According to r2SCAN meta-GGA, W3TaTi [Cm, #8] has a shortest W–W distance of 2.63 Å, a Ti–W nearest-neighbor distance of 2.68 Å and a Ta–W nearest-neighbor distance of 2.76 Å.